First-principles data

Calculations on a near-interface Si dangling bond with three Si back-bonds at Al$_2$O$_3$/Si(001) (0.5 Å into the Si from interface 2, the lower (001) face of Si against Al2O3, total charge 0, reaction: Si• + HF → Si-F + H) with LC-ωPBE (remark: one path at one site in one model; the released atom ends up bonded, not free; an end point may not be fully relaxed; the path dips below its start; the path dips below its end; the products have a lower arrangement; not checked against measurements) yield a ΔE$_{rxn}$ of -0.11 eV.
With optB88-vdW//PBE0-D3(BJ), we obtain for the gas-phase reaction SiI3N(CH3)2 → SiIN(CH3)2 + I2 (remark: the same calculation in ωB97M-V missed its lab check on main-group barriers; the saddle lies below the separated products) an Eyring activation enthalpy at 298 K (single step) of 213.2 kJ/mol.
With ωB97M-V/C-PCM//B3LYP-D4, we obtain for the aqueous reaction Si(CH3)3(OSi(OH)3) + HCl → SiCl(CH3)3 + Si(OH)4 (undissociated molecules at 1 mol/L in pure water, no explicit solvent) (remark: checked against only a few measurements) a G(products) − G(reactants) at 25 °C of -2.7 kJ/mol.
Calculations on the reaction NH3(g) → NH2* + H* (dissociative adsorption; NH2 goes to the Si adatom and H to the Si rest atom) at an adatom and the nearest rest atom (bare Si and bare Si) on clean Si(111)-2×2 with adatoms (1.54 nm² cell) with rev-vdW-DF2//r2SCAN+rVV10 (remark: not checked against measurements) yield a reaction energy relative to the separated reactants of -1.85 eV.
With B2GP-PLYP-D3(BJ)//ωB97X-D3(BJ), we obtain for the dissociative (e,2e) ionization of gas-phase GeCl$_3$(OH) to OH⁺ and neutral GeCl$_3$ (remark: not checked against measurements) a thermochemical threshold E$_{th}$(0 K) of 17.08 eV.
With rev-vdW-DF2, we obtain for an adlayer of N(CH3)2 on Si-terminated PtSi(011) (axes b < a < c) (1.58 nm² cell) (remark: not checked against measurements) a ΔE$_f$ per adsorbate at θ = 5.1 nm⁻² (ref. CH$_4$(g), NH$_3$(g), H$_2$(g)) of 0.61 eV.
With PBE0-D3(BJ)//ωB97X-D3(BJ), we obtain for the gas-phase dissociative ionization e⁻ + SiMe3(iBu) → SiMe3 + iBu⁺ (rearranged) + 2 e⁻ (remark: not checked against measurements) a thermochemical threshold E$_{th}$(0 K) of 10.04 eV.
Calculations on interstitial Fe in wurtzite AlN [P63mc] (charge +1, 3 unpaired electrons, no free-carrier scattering, 1e20 defects/cm³) with HSE06 (partly with r2SCAN force constants) + T-matrix and Boltzmann transport (remark: the same calculation in r2SCAN missed its lab check on dopants that give free carriers; the defect's scattering is probably a little low; leaves out scattering by the defect's spin or reorientation) yield an average rate of phonon scattering by defects at 2 THz from bond-stiffness changes alone of 0.16 ns⁻¹, an average rate of phonon scattering by defects at 3 THz from bond-stiffness changes alone of 0.95 ns⁻¹, an average rate of phonon scattering by defects at 4 THz from bond-stiffness changes alone of 3.6 ns⁻¹, an average rate of phonon scattering by defects at 6 THz from bond-stiffness changes alone of 45 ns⁻¹, an average rate of phonon scattering by defects at 8 THz from bond-stiffness changes alone of 100 ns⁻¹ and an average rate of phonon scattering by defects at 12 THz from bond-stiffness changes alone of 140 ns⁻¹.
With r2SCAN with half a core hole, we obtain for an O atom (neighbours Zn at 1.96 Å (which has 4 O), Zn at 2.06 Å (5 O), In at 2.08 Å (5 O), Zn at 2.14 Å (4 O)) in a-In–Ga–Zn–O with cation ratio In:Ga:Zn = 3:1:1 (undefected host, quenched structure no. 4, broadening width 1 eV, energies corrected to reproduce the experimental peak in ZnO) (remark: not checked against measurements; a learned potential made the glass) an absolute height of the 1st of 3 peaks in the oxygen K-edge absorption spectrum of 0.81 Mb, a maximum cross-section σ$_{max}$ of O K-edge absorption peak 2 of 3 of 0.93 Mb and an absolute height of the 3rd of 3 oxygen K-edge absorption peaks of 0.49 Mb.
Calculations on a free-standing (001) film of 6 cation layers cut from tetragonal (P42/nmc) HfO2 (indexed on a 3.6 × 3.6 × 5.2 Å cell, with 3 H2O taken up on each face per 25 Å² cell) with r2SCAN+rVV10 (remark: not checked against measurements; the film left that phase as it relaxed, and what it became depends on the search; some molecules are loosely bound and turn easily; sensitive to the arrangement of H; the k-mesh can miss a band edge) yield an ionisation energy I measured to the upper of the slab's two vacuum levels of 6.98 eV, an IP (surface with the lower vacuum level) of 6.94 eV, an electron affinity χ on the side with the higher vacuum level of 2.09 eV, an electron affinity of the surface with the lower vacuum level of 2.05 eV and a calculated bandgap energy (counting any surface states) of 4.89 eV.
Calculations on an N dangling bond (backed by two Si) near the interface of Si$_2$N$_2$O on Si(001) (4.6 Å into the amorphous Si2N2O from interface 1, total charge +1, reaction: N-H + H on an anion → bare N + H2) with r²SCAN (remark: one path at one site in one model; only H's modes are counted; not checked against measurements) yield a ZPE correction to the forward barrier (H) of -0.269 eV, a zero-point energy of the transition state minus that of the reactant state, with deuterium of -0.190 eV, a zero-point energy correction to the reverse barrier for hydrogen of -0.088 eV, a zero-point energy correction to the reverse barrier for deuterium of -0.062 eV, a zero-point vibrational energy (ZPVE) correction to the energy of reaction, with H of -0.181 eV and a change in reaction energy due to zero-point energy, deuterated of -0.128 eV.
Calculations on the reaction MoO2Br2(g) + 2 NH3(g) → Mo(s) + N2(g) + 2 HBr(g) + 2 H2O(g) with CCSD(T) with measured sublimation enthalpies yield a reaction enthalpy at 298 K of 0.47 eV.
Calculations on an In atom (neighbours O at 2.04, 2.13, 2.14, 2.23 and 2.23 Å; nearest metal Ga at 2.95 Å; 4.39 Å from the defect) at an O vacancy (charge +1; the missing O was bonded to 1 In and 2 Ga; nearest metals Ga at 1.8 Å, Ga at 1.9 Å, In at 2.0 Å, Ga at 3.0 Å and Ga at 3.3 Å) in amorphous In-Ga mixed oxide with a molar In-to-Ga ratio of 1:2 with HSE06 on r2SCAN geometries (remark: not checked against measurements; a learned potential made the glass; this method's Ga and In couplings were 30 to 70% too small in two measured radicals; the isotropic part lacks core polarization; this form is never the stable one in HSE06) yield a ¹¹⁵In isotropic hyperfine coupling constant of 148 MHz, a principal ¹¹⁵In hyperfine coupling constant of least magnitude of 146 MHz, a middle eigenvalue of the In-115 hyperfine matrix (ordered by magnitude) of 146 MHz and a principal ¹¹⁵In hyperfine coupling constant of greatest magnitude of 152 MHz.
With transition-state theory on optB88-vdW//r2SCAN+rVV10, we obtain for the reaction Ta(NMe2)5 → C10H29N5Ta* + H* (by C-H scission; Ta(NMe2)5 = pentakis(dimethylamido)tantalum) at a full inhibitor layer of butanethiol (bound by BuSH → C4H9S* + ½ H2; 6.1 per nm²), less one molecule per cell, on clean (111) facet of Cu (supercell area 1.48 nm², p$_{gas}$ = 10 Pa) (remark: not checked against measurements; a surface atom is drawn up, over an unknown barrier; from a constrained structure, not a true saddle; the final products' energy is unknown; with estimated vibrations) a lg(r$_{net}$ / s⁻¹) per site, competing pathways excluded, T = 150 °C of -28.4, a lg(r$_{net}$ / s⁻¹) per site, competing pathways excluded, T = 250 °C of -23.3 and a lg(r$_{net}$ / s⁻¹) per site, competing pathways excluded, T = 350 °C of -19.8.
With ωB97X-D3(BJ), we obtain for the gas-phase reaction HfI4 + Si(O)(OSiH3)2 → Hf(OSiI(OSiH3)2)I3 (second reactant: a molecular model of a silanone, which is an Si=O; surface modeled: silica) a Hirshfeld charge at the Hf center of the product of 0.55 e and a q(Si) at the reaction center of the product molecule (Hirshfeld) of 0.52 e.
With harmonic transition-state theory on RPBE//rev-vdW-DF2, we obtain for *CCHCHCCHCHCH$_2$CO + *O → *CCHCHCCHCHCHCO + *OH on Rh(211) a log10(k$_f$/s⁻¹) at 200 °C, per site at unit coverages of -1.3, a log10(k$_f$/s⁻¹) at 300 °C, per site at unit coverages of 1.2, a log10(k$_f$/s⁻¹) at 400 °C, per site at unit coverages of 3.0 and a base-10 logarithm of the per-site reverse rate constant in s⁻¹ at 300 °C and unit coverages of -0.5.
Calculations on gaseous LaCl2I⁻ (doublet, anion of: dichloroiodolanthanum) with ωB97X-D3(BJ) yield a distance from the lanthanum centre to a ligand chlorine atom of 2.675 angstrom, a distance between La and I of 3.008 angstrom, a Cl–La–Cl valence angle of 119 degrees, a minimum Cl-La-I angle of 120 degrees and a largest ∠Cl–La–I of 121 degrees.
Calculations on dicarbonyl(methylcyclopentadienyl)(nitrosyl)molybdenum adsorbed on methylated a-SiO$_2$ representing SiOCH, with surface densities of 2.8 nm⁻² for Si-CH$_3$ and 1.4 nm⁻² for OH (1.45 nm² of surface per supercell) with transition-state theory on r2SCAN+rVV10 (remark: not checked against measurements; one patch of a glass that a learned potential made; the slab may have a lower form) yield a k$_B$ T² d ln k$_{des}$/dT for molecular desorption at 250 °C of 0.72 eV, a log10(ν$_{des}$ / s⁻¹) for desorption of the intact molecule at 250 °C of 18.6, a 150 °C rate constant for desorption as the intact molecule, as log10(k/s⁻¹) of 10.0, a 250 °C rate constant for desorption as the intact molecule, as log10(k/s⁻¹) of 11.7 and a 350 °C rate constant for desorption as the intact molecule, as log10(k/s⁻¹) of 12.7.
Calculations on a Ga atom (bonded to 4 O; 3.83 Å from the defect) at an O vacancy (charge 0; the missing O was bonded to 3 Ga; nearest metals Ga at 1.6 Å, Ga at 1.6 Å, Ga at 2.3 Å, Ga at 3.3 Å and Ga at 3.7 Å) in amorphous Ga-Zn mixed oxide with a molar Ga-to-Zn ratio of 5:1 with HSE06 on r2SCAN geometries (remark: such values missed their lab check; a learned potential made the glass) yield a C_Q (e²qQ/h) of ⁷¹Ga of -15.9 MHz.
With LAK on r2SCAN geometries, we obtain for an O atom (bonded to 1 In and 2 Ga; 2.90 Å from the defect) at an O vacancy holding one H (charge -1; as H on metal; the missing O was bonded to 2 In and 1 Zn; nearest metals Zn at 1.7 Å, In at 1.7 Å, In at 2.3 Å, Zn at 3.2 Å and In at 3.3 Å) in amorphous InGaZnO4 of low density (5.53 g/cm³) (remark: such values missed their lab check; a learned potential made the glass; metals trap two of the electrons, and in HSE06 such forms are almost never as stable as charge +1) a nuclear quadrupole coupling constant C_Q of ¹⁷O of 3.83 MHz.
Calculations on IrAl [Pm-3m] with r²SCAN (remark: not checked against measurements) yield an area-normalized bulk ballistic conductance G$_{bal}$/A along [1$\bar{1}$0] at 300 K of 0.306 ×10¹⁵ S/m².
With GGA-PBEsol, we obtain for polar orthorhombic (Pca21) ZrO2 with Y on 6.25% of the cation sites and compensating vacancies on 1.56% of the O sites ((001) film at -3% biaxial strain, one quasi-random Zr30Y2O63 cell) (remark: not checked against measurements) a mean static dielectric constant at fixed strain of 25.0, an out-of-plane static dielectric constant at fixed strain of 29.5, a mean electronic dielectric constant of 5.44, a clamped static relative permittivity along a (long axis) of 20.4, an ε$_b$ at fixed strain (static) of 24.9 and a static dielectric constant along the polar c axis at fixed strain of 29.5.
With r²SCAN, we obtain for missing oxygen atom in amorphous In-Zn oxide with an In-to-Zn atomic ratio of 1:3 (mean across sites) (remark: a learned potential made the glass; not checked against measurements) a lowest single-hop vacancy migration barrier, charge +2 of 0.55 eV.
Calculations on SiHOC(CH$_3$)(CHC(CH$_3$)(O))(ads) → SiOC(CH$_3$)(CHC(CH$_3$)(O))(ads) + H(ads) on Ni(111) with r2SCAN+rVV10//rev-vdW-DF2 (remark: the same calculation in rev-vdW-DF2 missed its lab check) yield a forward activation barrier from the adsorbed reactant of 0.55 eV.